## bare Ru(0001), band of the skeletal bend at CH bonded to two C and Ru (the 3rd highest in wavenumber of 3 such; 3 modes per cell) at the reacting site after the step RuCp2 → Ru(C5H5)* + C5H5*, 1.0 nm² cell
DFT (PBEsol) results
remark: such values missed their lab check in r2SCAN+rVV10; the product may have lower forms
intensity-weighted average harmonic wavenumber: 567 cm-1

## 5-coordinated surface site of FeF3 (01-12), vacancy left by removing a top Fe atom (originally bonded to 5 F) and 3 F, 1.33 nm² cell
r2SCAN+rVV10 results
remark: not checked against measurements
change in energy once the other metal atoms can change sites: -0.50 eV

## clean Si0.75Ge0.25(001)-2×1 slab, band of the bend of SiH bonded to three Si (2 modes per cell) at the reacting site after the step AsH3(g) → AsH2* + H* (at the two atoms of one dimer (bare Si and bare Si)), 2.4 nm² cell
DFT (PBEsol) results
remark: not checked against measurements; the product may have lower forms; rough, from few k-points
sum of the two in-plane components of the infrared intensity per cell: 840 km/mol

## amorphous gallium zinc oxide with an atomic Ga:Zn ratio of 1:5, O atom (bonded to 4 Zn at 1.95 to 1.97 Å), defect-free, quenched sample 7
r2SCAN with semicore states results
remark: such values missed their lab check; a learned potential made the glass
C_Q (e²qQ/h) of ¹⁷O: 1.13 MHz

## NbB2 in P6/mmm, No. 191, Ni diffusing by the vacancy mechanism, on Nb's site, paired with a vacancy of Nb
PBEsol on r2SCAN geometries results
remark: the same calculation in r2SCAN missed its lab check
activation energy of diffusion at a fixed vacancy concentration: 5.00 eV

## GaP in F-43m, No. 216, interstitial Ni at the P core of the Lomer edge dislocation, Burgers vector 1/2⟨110⟩, line along ⟨110⟩, glide plane (001), core structure: 5/7 ring, one defect per 15.4 Å of line
DFT (r2SCAN) results
remark: this method missed its lab check in Si; the crystal between the cell's cores is strongly sheared
binding energy to the dislocation (positive = attractive) at a Fermi level 0.34 eV above the VBM: 0.60 eV
binding energy to the dislocation (positive = attractive) at a Fermi level 1.14 eV above the VBM: 0.94 eV

## SiMe3(NMe2) adsorbed on bare NiO(100), coverage 0.73 per nm², intact
r2SCAN+rVV10 results
remark: no Hubbard U
E_def,surf: 0.18 eV
energy cost of distorting the adsorbate from its free geometry to its adsorbed geometry: 0.29 eV
interaction energy of the deformed adsorbate and surface: -1.92 eV
E_c^nl contribution to E_ads: -0.66 eV

## amorphous Al2O3 with a surface OH density of 7.2 nm⁻², C atom (in a molecule with no bond to the surface; bonded to H and 2 C; one of 5 alike) of intact adsorbed PhSH, coverage 0.90 per nm²
r2SCAN ΔSCF on r2SCAN+rVV10 geometries results
remark: not checked against measurements; one small patch, and a learned potential made the glass; the surface is metastable, as it has a lower form
core-level C 1s binding-energy shift (relative to C bonded to H and 2 C in gaseous PhSH, a mean over 5 such atoms): -0.20 eV
initial-state part of the C 1s shift (relative to C bonded to H and 2 C in gaseous PhSH, a mean over 5 such atoms): 0.67 eV
final-state (screening) part of the C 1s shift (relative to C bonded to H and 2 C in gaseous PhSH, a mean over 5 such atoms): -0.87 eV

## clean p(2×2)-reconstructed Si0.5Ge0.5(100) surface with asymmetric dimers, Si atom (in Cl5Si2; bonded to 3 Cl and Si) of reacted Si2Cl6 (split into Cl5Si2 (on Ge) and Cl (on Si)), coverage 0.82 per nm²
r2SCAN on r2SCAN+rVV10 geometries results
remark: one random arrangement of the alloy; other products may be lower
ground-state partial charge on Si from Bader analysis: 1.99 e
net Bader charge of the core-ionized silicon atom, core-hole charge included: 1.31 e
core-hole-induced increase in the adsorbate's Bader electron count (overestimates CT): 0.38

## near-interface C_O plus H in an a-SiO2/a-InGaZnO4 stack, 1.2 Å into the amorphous SiO2 from interface 1
TASK results
remark: one site in one model; a metastable level in HSE06; the passivant doesn't stay bonded at the defect; the defect moves or rebonds away from this site; a nearby site is lower; a lower state of another sort isn't counted; includes a wider rearrangement of the stack; an unsure charge correction; the same calculation in HSE06 missed its lab check
(+4/+3) charge transition level above the VBM of amorphous InGaZnO4: 1.52 eV

## a-InGaZnO (In:Ga:Zn = 3:1:2), O atom (bonded to 2 In and 2 Zn; 3.76 Å from the defect) at an O vacancy with one H 4.4 Å away (charge -1; as H on metal; the missing O was bonded to 3 In; the metals nearest to the vacant site are In at 1.5 Å, In at 2.2 Å, Ga at 2.5 Å, In at 2.7 Å and In at 3.5 Å)
DFT (r2SCAN) results
remark: not checked against measurements; a learned potential made the glass; it may ionize in a larger cell; metals trap two of the electrons, and in HSE06 such forms are almost never as stable as charge +1; includes a lasting rearrangement of the glass; without the cell's charged background, about 0.2 eV higher per unit of positive charge; with the core hole its sign may differ
initial-state O 1s core-level shift (CLS) from the mean O binding energy in the defect-free film: -0.11 eV
initial-state oxygen 1s core-electron binding energy minus that of the same atom without the defect: 0.04 eV

## amorphous In-Ga oxide (In:Ga = 3:1), O atom (bonded to 4 In; 3.19 Å from the defect) at an O vacancy holding one H (charge +1; as H on metal; the missing O was bonded to 3 In; nearest metals In at 2.2 Å, In at 2.5 Å, In at 2.6 Å, In at 2.8 Å and Ga at 3.0 Å)
DFT (r2SCAN) results
remark: such values missed their lab check; a learned potential made the glass
C_Q (e²qQ/h) of ¹⁷O: 2.89 MHz
quadrupole asymmetry parameter η: 0.38

## hexagonal La2O3, Zr–O complex (Zr(La)–O(i)), charge 0, spin 1/2, about Cs symmetry, nucleus: La with 7 O at 2.37 to 2.71 Å, 2.55 Å from the atom with the most spin, mean of 2 alike
hybrid DFT (HSE06) results
remark: this charge is never the stable one; the isotropic part lacks core polarization
eigenvalue of the ¹³⁹La hyperfine interaction tensor with the smallest absolute value: -9.08 MHz
intermediate-magnitude principal value of the ¹³⁹La hyperfine tensor: -11.8 MHz
largest-magnitude principal value of the ¹³⁹La hyperfine tensor: -13.3 MHz

## MgO in Fm-3m, No. 225, Mg-site vanadium, charge +1, 2 unpaired electrons, no free-carrier scattering
PBEsol (partly with r2SCAN force constants) + T-matrix and Boltzmann transport results
remark: the same calculation in r2SCAN missed its lab check on dopants that give free carriers; the defect's scattering is probably a little low; leaves out scattering by the defect's spin or reorientation; sensitive to a small gap between the defect's levels
phononic thermal conductivity at 300 K with 1 × 10¹⁷ defects per cubic centimeter: 54.2 W/mK
κ_lat(300 K) at a defect concentration of 1×10¹⁸ cm⁻³: 54.1 W/mK
lattice heat conductivity for 1 × 10¹⁹ defects per cubic centimeter at 300 K: 53.4 W/mK
300 K lattice thermal conductivity at a defect density of 1E20 cm-3: 47.6 W/mK
k_L (300 K, defect conc. 1e21 cm⁻³): 29.2 W/mK

## Si(100)-(2×1) surface with one OH and one H per dimer (all OH on one side of the dimer row) after substitution of F for OH at 0.8 sites/nm², recoil ejection of SiF from the surface, kick along the outward normal to the group SiF as a whole, which has 3 Si-Si bonds to the surface and whose Si lies 2.11 Å below the highest atom, 1.18 nm² cell at 0 K, one trajectory after a recoil of 8.701 eV
r2SCAN molecular dynamics results
m(SiF) within the atomic spheres at t = 8.8 fs: 0.00 Bohr magnetons
m(SiF) within the atomic spheres at t = 19.3 fs: 0.00 Bohr magnetons
m(SiF) within the atomic spheres at t = 29.8 fs: 0.01 Bohr magnetons
m(SiF) within the atomic spheres at t = 44.8 fs: 0.01 Bohr magnetons
m(SiF) within the atomic spheres at t = 59.8 fs: 0.00 Bohr magnetons
m(SiF) within the atomic spheres at t = 79.3 fs: 0.00 Bohr magnetons

## monoclinic ZrO2 in P2_1/c, No. 14, Zr-site Tc (Tc(Zr)), charge +1, spin 1, about C1 symmetry, nucleus: Tc with 7 O at 1.92 to 2.17 Å, part of the defect and with the most spin
PBEsol on HSE06 geometries results
spin-up minus spin-down electron count in the atom's Voronoi cell: 1.446 electrons

## bixbyite In2O3, Mg–vacancy complex (Mg(In)–V(In)), on the In site with 6 O neighbours at a mean 2.18 Å and the In site with 6 O neighbours at a mean 2.19 Å, net spin 4 μB at charge +2 and 3 μB at charge +1
hybrid DFT (HSE06) results
remark: the same atoms are lower as another defect
configuration-coordinate difference ΔQ between the q = +2 and q = +1 equilibrium geometries: 2.93 amu^½ Å
largest atom displacement on changing charge state, +2/+1: 0.16 Å

## gaseous Si(NC4H8), name: (pyrrolidino)silicon
binary-encounter-Bethe (BEB) theory on G0W0 levels//ωB97X-D3(BJ) results
remark: not checked against measurements
energy of the electron-impact ionisation cross-section maximum: 67 eV

## the aqueous reaction CH3C(O)OOH + SiF3(SbH2) → CH3COOH + SiF3(OSbH2), undissociated molecules at 1 mol/L in pure water, no explicit solvent
LC-ωPBE-D3(BJ)/SMD//B3LYP-D4 results
remark: checked against only a few measurements
free energy of reaction ΔG_r (T = 25 °C): -432.4 kJ/mol

## a-InGaZnO (In:Ga:Zn = 4:1:1), O atom (bonded to 1 In, 1 Ga and 1 Zn at 1.83 to 2.13 Å), defect-free, quenched sample 6
LAK on r2SCAN geometries results
remark: such values missed their lab check; a learned potential made the glass
C_Q (e²qQ/h) of ¹⁷O: -3.70 MHz

## amorphous indium gallium oxide with an atomic In:Ga ratio of 1:1, O atom (neighbours Ga at 2.00 Å (which has 5 O), In at 2.09 Å (5 O), In at 2.13 Å (6 O)), defect-free, quenched sample 7, 1 eV broadening, energy scale calibrated to ZnO's measured peak
LAK with a full core hole on r2SCAN geometries results
remark: such values missed their lab check; a learned potential made the glass
onset energy of the oxygen K-edge NEXAFS spectrum at the 0.25 Mb level: 531.58 eV
center of gravity of the O K-edge absorption from 528 to 548 eV: 538.41 eV
O K-edge XANES peak energy (peak 1 of 2): 534.9 eV
E_peak (O K-edge XAS, 2nd of 2 peaks): 538.1 eV

## Cu-on-Al substitutional defect at a CsCl-type NiAl Σ5 (210)[001] symmetric tilt CSL boundary, 1.36 solute atoms per nm²
DFT (PBEsol) results
remark: not checked against measurements
lowest segregation energy relative to the same kind of site in bulk NiAl (negative if bound): -0.08 eV

## a-GeS2, reaction S-S + H2O → S-OH + H-S of one molecule with one S-S bond, at one 2.06 Å bond picked for a low transition state, with the attacked S bonded to 1 S and 1 Ge, and the leaving S to 1 S and 1 Ge at an angle of 106° to the bond
r2SCAN on r2SCAN+rVV10 geometries results
remark: the same calculation in r2SCAN+rVV10 missed its lab check on reaction energies; a learned potential made the glass
Δ_rE relative to the infinitely separated molecule and glass, negative if exoergic: 0.96 eV

## interstitial H in amorphous InGaZnO4 of low density (5.53 g/cm³), 168-atom sample no. 6, Fermi level at the conduction band minimum, against ½H2
HISS results
remark: a learned potential made the glass; not checked against measurements
formation energy of the most favorable site in the +1 charge state: -0.60 eV

## AlH(CH3)2 adsorbed on Al-terminated Al3Ta(110) precovered with 8.6 CH3O per nm², 1.4 nm² cell
r2SCAN+rVV10//rev-vdW-DF2 results
remark: the layer has a lower arrangement that the search missed; a rough estimate, and no saddle; the path's top lies elsewhere
energy barrier for the molecule to penetrate the adlayer, relative to the gas phase: 0.83 eV

## near-interface V_N, Si3N4 on the polar faces of GaN, 1.8 Å into the amorphous Si3N4 from interface 2, the N face, (000-1), of GaN against Si3N4, at a site bonded to 3 Si
HISS results
remark: one site in one model; the same calculation in HSE06 missed its lab check
+3/+2 trap level above the GaN valence band edge: 1.32 eV
+2/+1 trap level above the GaN valence band edge: 2.12 eV
+1/-1 trap level above the GaN valence band edge: 2.63 eV

## low-cristobalite SiO2(101) (single-silanol coverage: 4.9 nm⁻²), band of the symmetric Mo-Cl stretch of Cl bonded to Mo (mixed with the skeletal bend at Mo bonded to two Cl, N and two O; one mode per cell) at the reacting site after the step O-MoOCl3* + NH3 → O-MoOCl2(NH2)* + HCl (earlier: MoOCl4 binds at O-H and loses Cl as HCl), 1.6 nm² cell
r2SCAN+rVV10 results
remark: the product may have lower forms
average length of the stretching bonds: 2.388 Å
interatomic force constant along the bond axis, from the Cartesian Hessian: 7.0 eV/Å²

## BN, recoiling N atom, hexagonal BN structure, bonded to 3 B, 192-atom cell at 0 K, at r2SCAN+rVV10's lattice, kicked along [1 -0.55 -0.45 -0.43], 45° from pointing at a bonded neighbour, on a line that passes 0.6 Å from the N atom 5.0 Å ahead, one trajectory after a recoil of 24.8 eV
r2SCAN molecular dynamics results
PKA kinetic energy at t = 26.42 fs: 2.03 eV
PKA kinetic energy at t = 39.91 fs: 1.94 eV
PKA kinetic energy at t = 59.09 fs: 0.23 eV
PKA kinetic energy at t = 87.46 fs: 0.17 eV
PKA kinetic energy at t = 130.4 fs: 0.12 eV

## Al-N bond breaking by HF(aq) plus H3O⁺(aq) in AlN modeled as an Al(NH2)2(NH3)-NHAl(NH2)2(NH3) cluster, 3 further explicit waters, etchant at 1 mol/L, its parts already together, a path on which the metal first binds the new group
ωB97M-V/SMD//B3LYP-D4 results
remark: this method missed its lab check; the metal has fewer neighbors than in many solids, so may react far more easily than its film; the metal may hold too few waters; ωB97M-V's barriers on metals are below measured ones; forms with a further bridge, which can be much lower, were left out
ΔG‡ component at 25 °C from the electronic energy in vacuum: 55.2 kJ/mol
solvation part of ΔG_act (continuum model, T = 25 °C): 24.8 kJ/mol
ZPE correction to the activation free energy at 25 °C: -7.8 kJ/mol
thermal enthalpy contribution to the Gibbs free energy of activation at 25 °C: 0.0 kJ/mol
-TΔS term in the Gibbs free energy barrier at 25 °C: 0.9 kJ/mol

## a-TiO2, reaction Ti-O + H2S → Ti-SH + H-O of one molecule with one Ti-O bond, at one 2.08 Å bond picked for a low transition state and for a low product, with the attacked Ti bonded to 5 O, and the leaving O to 2 Ti at an angle of 143° to the bond
r2SCAN+rVV10 results
remark: barely checked against measurements; a learned potential made the glass; other bonds change too; probably about 0.2 eV too low, to judge by coupled cluster on molecules; the search is unsure in glasses with a metal; the attacked bond doesn't fully break; includes a lasting rearrangement of the glass
transition state energy E_TS (referenced to the free gas and pristine glass): 0.73 eV

## polar Pca2₁ phase of HfO2 with 12.5 cat.% Sc and compensating vacancies on 3.12% of O sites, (001) film at 0% biaxial strain, one quasi-random Hf28Sc4O62 cell
DFT (PBEsol) results
remark: not checked against measurements
a-axis lattice parameter: 5.202 Å
b: 5.027 Å
lattice constant c: 5.053 Å

## HfO2, tetragonal, S.G. P42/nmc, cation sites 6.25% Ba and 12.5% Ta, stress-free, one quasi-random Hf26Ta4Ba2O64 cell
r2SCAN+rVV10 results
remark: this method missed its lab check; the tetragonal cell is distorted, and is tetragonal only on average
average clamped static dielectric constant: 31.2
ε_min^S (static, smallest principal value): 25.1
middle principal static relative permittivity at fixed strain: 32.9
maximum principal static dielectric constant, strain-clamped: 35.5